Calculated properties

Q: What does LAK on r²SCAN geometries give for an O atom (bonded to 3 In and 1 Ga; 3.73 Å from the defect) at an O vacancy with one H 4.0 Å away (charge -1; as H on metal; the missing O was bonded to 2 In and 2 Zn; the metals nearest to the vacant site are Ga at 1.6 Å, In at 1.6 Å, Zn at 2.1 Å, Ga at 3.2 Å and Zn at 3.4 Å) in non-crystalline In–Ga–Zn oxide with [In]:[Ga]:[Zn] = 3:1:1 (remark: such values missed their lab check; a learned potential made the glass; it may ionize in a larger cell; metals trap two of the electrons, and in HSE06 such forms are almost never as stable as charge +1)?
A: The oxygen-17 quadrupolar coupling C_Q is 3.15 MHz.

Task: estimate the r²SCAN result for an O atom (bonded to 3 In and 1 Zn; 3.34 Å from the defect) at an O vacancy with one H 3.6 Å away (charge -1; as H on metal; the missing O was bonded to 3 In and 1 Ga; the metals nearest to the vacant site are Zn at 1.5 Å, Ga at 1.6 Å, In at 2.5 Å, Zn at 2.8 Å and Zn at 3.5 Å) in non-crystalline In–Ga–Zn oxide with [In]:[Ga]:[Zn] = 3:1:2 (remark: such values missed their lab check; a learned potential made the glass; it may ionize in a larger cell; metals trap two of the electrons, and in HSE06 such forms are almost never as stable as charge +1).
Answer: oxygen-17 quadrupolar coupling C_Q -3.63 MHz and quadrupolar asymmetry parameter η_Q 0.24

Q: What does a mean-field microkinetic model on optB88-vdW//rev-vdW-DF2 (worse than guessing on published processes) give for W deposition on an W(110) substrate by thermal ALD with sequential exposures to W(C6H6)2 and then (CH3)2NNH2 (doses: 10 Pa for 2 s then 100 Pa for 10 s, with 5 s purges) (remark: this model missed its lab check; the model has no sink for the precursor's carbon, so any that stays limits growth; no growth of W, with solid C favoured; that may be false, as this functional puts deposition too far uphill)?
A: The net W gain per ALD cycle at a substrate temperature of 100 °C is 0.00 atoms/nm², the net W gain per ALD cycle at a substrate temperature of 200 °C is 0.00 atoms/nm², the net W gain per ALD cycle at a substrate temperature of 300 °C is 0.00 atoms/nm² and the net W gain per ALD cycle at a substrate temperature of 400 °C is 0.00 atoms/nm².

Q: What does r²SCAN give for a free-standing (111) nanofilm (thickness 0.76 nm) of osmium monosilicide [Pm-3m, no. 221] (9-atomic-layer slab with two Si-terminated surfaces)?
A: The DOS at E_F is 0.313 states/(eV atom).

Task: estimate the r²SCAN ΔSCF on r²SCAN+rVV10 geometries result for a C atom (bonded to H and 2 C; one of 4 alike) of intact adsorbed HfCp(NMe2)3 on hydroxylated wurtzite ZnO(0001) with a bridging OH density of 5.6 × 10¹⁴ cm⁻² (adsorbed at a surface density of 0.92 × 10¹⁴ per cm²) (remark: not checked against measurements; the slab has an unscreened polarization field; partly dissociated, with a bond stretched by over 18%; a bond of the surface opens).
Answer: C 1s ΔBE relative to C bound to H, 2 C and Hf in gaseous CpHf[N(CH3)2]3 -3.70 eV, initial-state part of the C 1s shift (relative to C bonded to H, 2 C and Hf in gaseous HfCp(NMe2)3) -2.62 eV and final-state relaxation contribution to the C 1s core-level shift, referenced to C bonded to H, 2 C and Hf in the free HfCp(NMe2)3 molecule -1.08 eV

Task: estimate the transition-state theory on r²SCAN+rVV10 result for the reaction Fe(CO)5 → Fe(CO)4* + CO (neutral ligand's displacement) on β-Si3N4(0001) with mixed NH2 (6.0 per nm²) and NH (6.0 per nm²) termination (1.50 nm² simulation cell) (remark: not checked against measurements).
Answer: decadic logarithm of the rate per available site in 1/s, from the gas phase over the barrier, at 1 Torr and 100 °C -14.4, decadic logarithm of the rate per available site in 1/s, from the gas phase over the barrier, at 1 Torr and 200 °C -11.1, decadic logarithm of the rate per available site in 1/s, from the gas phase over the barrier, at 1 Torr and 300 °C -8.9, decadic logarithm of the rate per available site in 1/s, from the gas phase over the barrier, at 1 Torr and 400 °C -7.3, log10(k/s⁻¹) from the adsorbed state at 100 °C -7.7 and log10(k/s⁻¹) from the adsorbed state at 200 °C -3.3

Task: estimate the r²SCAN+rVV10 result for Se_Sb in gallium antimonide.
Answer: number of unpaired spins in charge state +1 0.0, number of unpaired spins in charge state 0 1 and Se local moment for q = 0 (PAW sphere) 0.07 μB

Q: What does harmonic transition-state theory on optB88-vdW//rev-vdW-DF2 give for the reaction Ni(dmap)2* → Ni(CH3N(CH3)CH2C(CH3)O)(dmap)* + H* on Ni/Si-terminated NiSi(111) precovered with 3.9 CH3 per nm² (1.54 nm² cell, dmap: 1-dimethylamino-2-propoxide) (remark: the same calculation in rev-vdW-DF2 missed its lab check on clean surfaces' barriers; a bond is so stretched that an adsorbate may be little more than its pieces; the barrier may be far too high, as the path may not begin at the reactant's lowest pose; the layer rearranges into a higher form than its reference, and a lower one may exist; may be too fast, as any rise to the separated fragments isn't counted)?
A: The 200 °C forward rate constant, log10(k/s⁻¹) is -18.4, the 300 °C forward rate constant, log10(k/s⁻¹) is -12.6 and the 400 °C forward rate constant, log10(k/s⁻¹) is -8.5.